Simulation summary

Compound & Space group & Functional & Isochoric specific heat at 298 K [J/(g K)] \\
\hline
CoSiO₃ & Pbca & r²SCAN+U & 0.620 \\
CdHoCsTe₃ & Cmcm & r²SCAN+rVV10 & 0.185 \\
Al₂MnSeS₃ & P1 & r²SCAN & 0.534 \\
Ni₂MgO₃ & P-3m1 & r²SCAN+U & 0.616 \\